Calculated properties

LAK gives hexagonal As1 Ba1 Ca1 H1 in P6<sub>3</sub>mc a formation energy of -1.04 eV/atom. DFT (PBEsol) gives tetragonal Au1 Cu2 In1 Se4 Ti1 in P-42m a formation energy of -0.39 eV/atom. r2SCAN meta-GGA gives monoclinic Pt5 Si2 in C2/c a formation energy of -0.54 eV/atom. r2SCAN+D3(BJ) predicts that Ca6SO2I6 in P-31m has a formation energy of -2.26 eV/atom. r2SCAN meta-GGA gives trigonal Au1 Pd9 Sn2 in P-3m1 (remark: doubtful: it includes the strain energy of another functional's geometry) a formation energy of -0.33 eV/atom. AM05 gives monoclinic Ba1 K2 Pb2 Te4 in C2/m (remark: doubtful: it includes the strain energy of another functional's geometry) a formation energy of -0.92 eV/atom. HSE06 hybrid DFT gives monoclinic Al3 As1 N3 Sb1 in Cm a formation energy of -0.65 eV/atom. SCAN predicts that orthorhombic Ba4 S8 Sb1 Y1 in Cmmm (remark: doubtful: it includes the strain energy of another functional's geometry) has a formation energy of -1.84 eV/atom. SevenNet-0 (machine-learned potential) gives monoclinic Ag2 S3 Se1 Sn1 Sr1 in P2 a formation energy of -0.72 eV/atom. DFT (PBEsol) gives trigonal Ba1 Cr2 Ga1 O8 in P-3 (ferromagnetic configuration) a formation energy of -2.13 eV/atom. HSE06 hybrid DFT gives monoclinic S1 Se3 Sr6 Te2 in C2/m a formation energy of -2.14 eV/atom. DFT-LDA predicts that trigonal Hf1 S8 Sn1 Ti2 in P3m1 (remark: doubtful: it includes the strain energy of another functional's geometry) has a formation energy of -1.24 eV/atom.